{"compound": "wurtzite AlN", "space_group": "P63mc", "system": "C on N's site next to O on N's site, charge -1, spin 1/2, about Cs symmetry, nucleus: Al with 4 N at 1.89 to 1.93 Å, 2.94 Å from the atom with the most spin", "method": "HSE06 hybrid DFT", "remark": "this charge is never the stable one", "e²qQ/h of ²⁷Al [MHz]": -2.74, "asymmetry parameter η": 0.62, "Voronoi spin population of the atom [electrons]": 0.056, "s contribution to the site's PAW-sphere spin magnetisation [electrons]": -0.001, "p-orbital spin population in the atom's PAW sphere [electrons]": 0.004, "N_d↑ − N_d↓ in the atom's PAW sphere [electrons]": 0.006}
{"compound": "α-Al2O3", "space_group": "R-3c", "system": "Ca-on-Al substitution complexed with a Hf-on-Al substitution, charge +1, spin 1/2, about C1 symmetry, nucleus: Al with 6 O at 1.79 to 2.18 Å, 2.18 Å from the atom with the most spin", "method": "HSE06 hybrid DFT", "e²qQ/h of ²⁷Al [MHz]": -6.82, "asymmetry parameter η": 0.82, "Voronoi spin population of the atom [electrons]": -0.007, "s contribution to the site's PAW-sphere spin magnetisation [electrons]": -0.003, "p-orbital spin population in the atom's PAW sphere [electrons]": -0.004, "N_d↑ − N_d↓ in the atom's PAW sphere [electrons]": -0.001}